First-principles data

## Ni5B2 (space group C2/c)
DFT-r2SCAN results
elastic constant (C44): 118 GPa
elastic constant (C55): 135 GPa
elastic constant (C66): 70.5 GPa
elastic constant (C15): 3.0 GPa
elastic constant (C25): -4.4 GPa
elastic constant (C35): 8.1 GPa

## CaNi3PdB (space group P6/mmm)
DFT-r2SCAN results
elastic constant (C11): 226 GPa
elastic constant (C12): 94.8 GPa
elastic constant (C13): 98.0 GPa
elastic constant (C33): 282 GPa
elastic constant (C44): 53.2 GPa

## NbMoTe4 (space group Pm)
r2SCAN+rVV10 results
elastic constant (C44): 18.4 GPa
elastic constant (C55): 17.1 GPa
elastic constant (C66): 43.8 GPa
elastic constant (C15): -4.0 GPa
elastic constant (C25): 3.7 GPa
elastic constant (C35): 0.0 GPa

## Eu(SO4)(OH) (space group P21/c)
DFT-r2SCAN results
elastic constant (C11): 133 GPa
elastic constant (C12): 45.8 GPa
elastic constant (C13): 75.4 GPa
elastic constant (C22): 154 GPa
elastic constant (C23): 61.1 GPa
elastic constant (C33): 84.7 GPa

## Mg6AgSn (space group P4/mmm)
DFT-r2SCAN results
elastic constant (C11): 80.3 GPa
elastic constant (C12): 31.0 GPa
elastic constant (C13): 35.0 GPa
elastic constant (C33): 78.4 GPa
elastic constant (C44): 26.2 GPa
elastic constant (C66): 27.6 GPa

## Sr2GaSnN (space group P21/m)
r2SCAN+rVV10 results
elastic constant (C44): 32.0 GPa
elastic constant (C55): 28.6 GPa
elastic constant (C66): 34.6 GPa
elastic constant (C15): 7.5 GPa
elastic constant (C25): 1.6 GPa
elastic constant (C35): 7.3 GPa

## Ca5Mo2N7 (space group P-1)
DFT-r2SCAN results
elastic constant (C44): 41.5 GPa
elastic constant (C55): 32.2 GPa
elastic constant (C66): 43.8 GPa
elastic constant (C14): 9.2 GPa
elastic constant (C15): 9.9 GPa
elastic constant (C16): -9.7 GPa

## Hf2CoP (space group P21/m)
DFT-r2SCAN results
elastic constant (C46): 6.2 GPa